PBEsol predicts that a neutral V_Nb center (next to 1 Cu and 13 Nb) in CuNb3 [P4/nmm] (cell size N_atoms = 32) has a density of electronic states g(E) within roughly 0.4 eV on either side of the Fermi level of 0.879 states/eV per atom.

r2SCAN gives CuCo2Ru [P4/mmm] a density of electronic states g(E) within roughly 0.4 eV on either side of the Fermi level of 0.568 states/eV per atom, a DOS spin polarization near E_F of -23.16 % and a largest local magnetic moment (spin contribution) of 2.042 Bohr magnetons.